Calculated properties

At the harmonic transition-state theory on optB88-vdW//rev-vdW-DF2 level, the reaction Mo((CH3)3CN)2Cl2* → Mo(CH3C(CH2)(CH3)N)((CH3)3CN)Cl2* + H* on Mo(110) precovered with 9.1 CO per nm² (in-plane cell area 1.75 nm²) (remark: the same calculation in rev-vdW-DF2 missed its lab check on clean surfaces' barriers; the surface itself rearranges; the layer rearranges into a higher form than its reference, and a lower one may exist; it may split as it lands; a ligand has nearly left the adsorbed molecule; may be too fast, as any rise to the separated fragments isn't counted) shows a log10(k_1/s⁻¹), forward step, T = 200 °C of 4.3, a log10(k_1/s⁻¹), forward step, T = 300 °C of 5.9 and a log10(k_1/s⁻¹), forward step, T = 400 °C of 7.0.
According to harmonic transition-state theory on r2SCAN+rVV10//rev-vdW-DF2, the reaction Ru(dmpd)2* → Ru(dmpd)* + dmpd* on Ru(0001) precovered with 3.8 NH per nm² (1.59 nm² cell, dmpd: 2,4-dimethylpentadienyl) (remark: the same calculation in rev-vdW-DF2 missed its lab check on clean surfaces' barriers; the path may rise further; only an estimate, as no saddle converged; may be too fast, as any rise to the separated fragments isn't counted) has a log10(k_1/s⁻¹), forward step, T = 200 °C of 8.8, a log10(k_1/s⁻¹), forward step, T = 300 °C of 9.3 and a log10(k_1/s⁻¹), forward step, T = 400 °C of 9.7.
At the harmonic transition-state theory on RPBE//rev-vdW-DF2 level, the reaction cyclo[CH2CH2CH2CHCH2CH2CHCH]* → cod* + H* on Al/Cu-terminated θ-CuAl2(101) (cod: 1,5-cyclooctadiene) (remark: the barrier may be too low, as DFT didn't follow the whole path) shows a log10(k_1/s⁻¹), forward step, T = 200 °C of 0.4, a log10(k_1/s⁻¹), forward step, T = 300 °C of 2.6, a log10(k_1/s⁻¹), forward step, T = 400 °C of 4.2 and a log10 k_b (s⁻¹ per site, unit coverages) at 300 °C of 5.4.
At the harmonic transition-state theory on r2SCAN+rVV10//rev-vdW-DF2 level, the reaction Rh(Cp)* + H* → Rh* + CpH* on Rh(100) (remark: the same calculation in rev-vdW-DF2 missed its lab check on barriers; only an estimate, as no saddle converged) shows a log10 k_fwd (s⁻¹ per site, unit coverages) at 200 °C of -3.4, a log10 k_fwd (s⁻¹ per site, unit coverages) at 300 °C of -0.6, a log10 k_fwd (s⁻¹ per site, unit coverages) at 400 °C of 1.3 and a log10 k_b (s⁻¹ per site, unit coverages) at 300 °C of 3.5.
According to harmonic transition-state theory on optB88-vdW//rev-vdW-DF2, SiFI₂(ads) → SiI₂(ads) + F(ads) on Ti₅Si₃(0001) with mixed Si/Ti termination (remark: the same calculation in rev-vdW-DF2 missed its lab check on barriers; the program warned about an electronic state; the saddle has no imaginary mode on a rigid slab; the barrier may be too low, as DFT didn't follow the whole path) has a log10(k_1/s⁻¹), forward step, T = 200 °C of 6.0, a log10(k_1/s⁻¹), forward step, T = 300 °C of 7.2, a log10(k_1/s⁻¹), forward step, T = 400 °C of 8.0 and a log10 k_b (s⁻¹ per site, unit coverages) at 300 °C of -3.7.
At the harmonic transition-state theory on optB88-vdW//rev-vdW-DF2 level, the reaction Rh(CO)* → Rh* + CO* on Si-terminated MnP-type RhSi(011) (axes b < a < c) precovered with 15.2 Si per nm² (1.58 nm² cell) (remark: the same calculation in rev-vdW-DF2 missed its lab check on clean surfaces' barriers; the surface itself rearranges) shows a log10(k_1/s⁻¹), forward step, T = 200 °C of 1.5, a log10(k_1/s⁻¹), forward step, T = 300 °C of 3.3 and a log10(k_1/s⁻¹), forward step, T = 400 °C of 4.6.
According to harmonic transition-state theory on r2SCAN+rVV10//rev-vdW-DF2, the reaction Al(dmap)Cl2* → Al(dmap)Cl* + Cl* on Al/Cu-terminated η2-CuAl(001) (axes b < c < a) (dmap: 1-dimethylamino-2-propoxide) (remark: the same calculation in rev-vdW-DF2 missed its lab check on barriers) has a log10(k_1/s⁻¹), forward step, T = 200 °C of 10.4, a log10(k_1/s⁻¹), forward step, T = 300 °C of 10.7, a log10(k_1/s⁻¹), forward step, T = 400 °C of 11.0, a log10 k_b (s⁻¹ per site, unit coverages) at 300 °C of 9.9 and a log10 of the reactive sticking probability at 300 °C of 0.0.
At the harmonic transition-state theory on RPBE//rev-vdW-DF2 level, the MoSi₂(110) surface step CH₃CCH(a) → CH₂CCH(a) + H(a) (tetragonal phase, Mo/Si-terminated) shows a log10(k_1/s⁻¹), forward step, T = 200 °C of 2.5, a log10(k_1/s⁻¹), forward step, T = 300 °C of 4.4, a log10(k_1/s⁻¹), forward step, T = 400 °C of 5.6, a log10 k_b (s⁻¹ per site, unit coverages) at 300 °C of 9.6 and a log10 of the reactive sticking probability at 300 °C of 0.0.
At the harmonic transition-state theory on rev-vdW-DF2 level, the reaction Ni(iPr-amd)2* → Ni(iPr-amd)* + iPr-amd* on Al/Ni-terminated NiAl(110) precovered with 21.9 Ni per nm² (1.64 nm² cell, iPr-amd: N,N'-diisopropylacetamidinate) (remark: this method missed its lab check on clean surfaces' barriers; the barrier may be far too high, as the path may not begin at the reactant's lowest pose; the surface itself rearranges; the program warned about an electronic state; may be too fast, as any rise to the separated fragments isn't counted) shows a log10(k_1/s⁻¹), forward step, T = 200 °C of 4.7, a log10(k_1/s⁻¹), forward step, T = 300 °C of 6.0, a log10(k_1/s⁻¹), forward step, T = 400 °C of 6.9 and a log10 of the reactive sticking probability at 300 °C of 0.0.
At the harmonic transition-state theory on optB88-vdW//rev-vdW-DF2 level, C–O bond scission in cyclo[C(CH₃)CH(O)CHCHCH]* giving (MeCp)* + O* on Ir(100) (remark: the same calculation in rev-vdW-DF2 missed its lab check on barriers) shows a log10(k_1/s⁻¹), forward step, T = 200 °C of 7.4, a log10(k_1/s⁻¹), forward step, T = 300 °C of 8.4, a log10(k_1/s⁻¹), forward step, T = 400 °C of 9.2 and a log10 k_b (s⁻¹ per site, unit coverages) at 300 °C of 0.5.
At the harmonic transition-state theory on RPBE//rev-vdW-DF2 level, W(CH₃)₆* → W(CH₂)(CH₃)₅* + H* on Si-terminated tetragonal WSi₂(112) with 14.5 preadsorbed Si atoms/nm² (in-plane cell area 1.24 nm²) (remark: an adsorbed state may be short-lived; the search may have missed a lower arrangement of the layer; a lower path, on which other bonds change too, may exist; the barrier may be too low, as DFT didn't follow the whole path; may be too fast, as any rise to the separated fragments isn't counted; the reactant is unbound in this method, so this means little) shows a log10(k_1/s⁻¹), forward step, T = 200 °C of 0.3, a log10(k_1/s⁻¹), forward step, T = 300 °C of 2.7 and a log10(k_1/s⁻¹), forward step, T = 400 °C of 4.4.
At the harmonic transition-state theory on r2SCAN+rVV10//rev-vdW-DF2 level, the transfer of CH₃CH(CH₂)CH₃ from adsorbed Al(CH₃CH(CH₂)CH₃)(Me-amd) onto the Al/Ru-terminated RuAl(110) surface to leave adsorbed Al(Me-amd) (Me-amd: N,N'-dimethylacetamidinate) (remark: the same calculation in rev-vdW-DF2 missed its lab check on barriers; the slab's lower magnetic state isn't used) shows a log10(k_1/s⁻¹), forward step, T = 200 °C of 9.3, a log10(k_1/s⁻¹), forward step, T = 300 °C of 10.1, a log10(k_1/s⁻¹), forward step, T = 400 °C of 10.6 and a log10 k_b (s⁻¹ per site, unit coverages) at 300 °C of 7.6.
According to harmonic transition-state theory on RPBE//rev-vdW-DF2, the reaction Co(acac)3* → Co(acac)2* + acac* on Co/Si-terminated CoSi(100) precovered with 14.1 Si per nm² (1.56 nm² cell, acac: acetylacetonate) (remark: the surface itself rearranges; may be too fast, as any rise to the separated fragments isn't counted; the reactant is unbound in this method, so this means little) has a log10(k_1/s⁻¹), forward step, T = 200 °C of 13.0, a log10(k_1/s⁻¹), forward step, T = 300 °C of 13.1 and a log10(k_1/s⁻¹), forward step, T = 400 °C of 13.1.
According to harmonic transition-state theory on RPBE//rev-vdW-DF2, the reaction SiH3Cl* → SiH2Cl* + H* on Ru/Si-terminated CsCl-type RuSi(110) precovered with 3.1 PF3 per nm² (0.97 nm² cell) (remark: it may split as it lands) has a log10(k_1/s⁻¹), forward step, T = 200 °C of 10.8, a log10(k_1/s⁻¹), forward step, T = 300 °C of 11.2 and a log10(k_1/s⁻¹), forward step, T = 400 °C of 11.5.
At the harmonic transition-state theory on optB88-vdW//rev-vdW-DF2 level, the reaction CH* → C* + H* on Ni-terminated δ-Ni2Si(100) (axes b < a < c) precovered with 13.4 Si per nm² (in-plane cell area 1.05 nm²) (remark: the same calculation in rev-vdW-DF2 missed its lab check on clean surfaces' barriers) shows a log10(k_1/s⁻¹), forward step, T = 200 °C of -6.0, a log10(k_1/s⁻¹), forward step, T = 300 °C of -2.6 and a log10(k_1/s⁻¹), forward step, T = 400 °C of -0.2.
According to harmonic transition-state theory on optB88-vdW//rev-vdW-DF2, the reaction Mo((CH3)3CN)2(N(CH3)2)2* → Mo((CH3)3CN)(N(CH3)2)2* + (CH3)3CN* on Si-terminated Mo3Si(110) (remark: the same calculation in rev-vdW-DF2 missed its lab check on barriers; the barrier may be far too high, as the path may not begin at the reactant's lowest pose) has a log10(k_1/s⁻¹), forward step, T = 200 °C of -2.3, a log10(k_1/s⁻¹), forward step, T = 300 °C of 0.2 and a log10(k_1/s⁻¹), forward step, T = 400 °C of 2.0.
At the harmonic transition-state theory on RPBE//rev-vdW-DF2 level, the reaction Si2Cl6* → 2 SiCl3* on Si-terminated PtSi(011) (axes b < a < c) precovered with 3.8 CH2CHCH2 per nm² (in-plane cell area 1.58 nm²) (remark: the barrier may be too low, as DFT didn't follow the whole path; DFT didn't follow the whole path; may be too fast, as any rise to the separated fragments isn't counted; the reactant is unbound in this method, so this means little) shows a log10(k_1/s⁻¹), forward step, T = 200 °C of -5.1, a log10(k_1/s⁻¹), forward step, T = 300 °C of -2.0 and a log10(k_1/s⁻¹), forward step, T = 400 °C of 0.2.
At the harmonic transition-state theory on optB88-vdW//rev-vdW-DF2 level, Al(CH₃)₃Cl(ads) → Al(CH₃)₃(ads) + Cl(ads) on Al₃Ta(110) (Al termination, C precoverage 8.6 nm⁻²) (in-plane cell area 1.4 nm²) (remark: the same calculation in rev-vdW-DF2 missed its lab check on clean surfaces' barriers; the surface itself rearranges; the layer rearranges into a lower form than its reference; the layer has a lower arrangement that the search missed; counts from the reactant's rearranged layer; may include a further rebuilding of the surface) shows a log10(k_1/s⁻¹), forward step, T = 200 °C of 9.9, a log10(k_1/s⁻¹), forward step, T = 300 °C of 10.6 and a log10(k_1/s⁻¹), forward step, T = 400 °C of 11.1.
According to harmonic transition-state theory on optB88-vdW//rev-vdW-DF2, the reaction TaH3(NH3)Cp2* → TaH3Cp2* + NH3* on N-terminated ε-TaN(10-11) (remark: the same calculation in rev-vdW-DF2 missed its lab check on barriers; an adsorbate's ring lies on the surface, and has nearly left its metal) has a log10(k_1/s⁻¹), forward step, T = 200 °C of 6.8, a log10(k_1/s⁻¹), forward step, T = 300 °C of 7.9, a log10(k_1/s⁻¹), forward step, T = 400 °C of 8.7 and a log10 k_b (s⁻¹ per site, unit coverages) at 300 °C of -7.3.
According to harmonic transition-state theory on optB88-vdW//rev-vdW-DF2, the reaction Si₃H₈* → SiH₃SiH₂SiH₂* + H* on Si-terminated NbSi₂(10-12) precovered with 3.9 N(CH₃)₂ per nm² (in-plane cell area 1.53 nm²) (remark: the same calculation in rev-vdW-DF2 missed its lab check on clean surfaces' barriers; an adsorbed state may be short-lived; it may split as it lands; the surface itself rearranges; the layer rearranges into a higher form than its reference, and a lower one may exist) has a log10(k_1/s⁻¹), forward step, T = 200 °C of 6.1, a log10(k_1/s⁻¹), forward step, T = 300 °C of 6.7 and a log10(k_1/s⁻¹), forward step, T = 400 °C of 7.1.
According to harmonic transition-state theory on optB88-vdW//rev-vdW-DF2, the reaction HfCp2NCl* → HfCp2Cl* + N* on Hf/N-terminated HfN(100) (remark: the same calculation in rev-vdW-DF2 missed its lab check on barriers; only an estimate, as no saddle converged) has a log10(k_1/s⁻¹), forward step, T = 200 °C of -15.7, a log10(k_1/s⁻¹), forward step, T = 300 °C of -11.0, a log10(k_1/s⁻¹), forward step, T = 400 °C of -7.7 and a log10 k_b (s⁻¹ per site, unit coverages) at 300 °C of 4.4.
At the harmonic transition-state theory on optB88-vdW//rev-vdW-DF2 level, the reaction Ni(CH2CHCH2)(Cp)* → Ni(Cp)* + CH2CHCH2* on Ni/Si-terminated NiSi(111) precovered with 4.3 I per nm² (1.16 nm² cell) (remark: the same calculation in rev-vdW-DF2 missed its lab check on clean surfaces' barriers; the layer rearranges into a higher form than its reference, and a lower one may exist; may be too fast, as any rise to the separated fragments isn't counted) shows a log10(k_1/s⁻¹), forward step, T = 200 °C of 1.6, a log10(k_1/s⁻¹), forward step, T = 300 °C of 3.7 and a log10(k_1/s⁻¹), forward step, T = 400 °C of 5.1.
At the harmonic transition-state theory on r2SCAN+rVV10//rev-vdW-DF2 level, CH₃CNC(CH₂)CH₂(ads) → CH₂C(CH₂)NCCH₂(ads) + H(ads) on CoSi₂(110) with mixed Co/Si termination (remark: the same calculation in rev-vdW-DF2 missed its lab check on barriers; the surface itself rearranges) shows a log10(k_1/s⁻¹), forward step, T = 200 °C of 8.0, a log10(k_1/s⁻¹), forward step, T = 300 °C of 8.8 and a log10(k_1/s⁻¹), forward step, T = 400 °C of 9.4.
According to harmonic transition-state theory on rev-vdW-DF2, the reaction AlH3(N(CH3)3)* → AlH3* + N(CH3)3* on Al-terminated γ-TiAl(110) precovered with 8.8 CH3 per nm² (in-plane cell area 1.37 nm²) (remark: this method missed its lab check on clean surfaces' barriers; the surface itself rearranges; the layer rearranges into a lower form than its reference; it may split as it lands; counts from the reactant's rearranged layer; the search may have missed a lower arrangement of the layer; may include a further rebuilding of the surface; the layer is metastable; only an estimate, as no saddle converged; may be too fast, as any rise to the separated fragments isn't counted) has a log10(k_1/s⁻¹), forward step, T = 200 °C of 7.8, a log10(k_1/s⁻¹), forward step, T = 300 °C of 9.0 and a log10(k_1/s⁻¹), forward step, T = 400 °C of 9.8.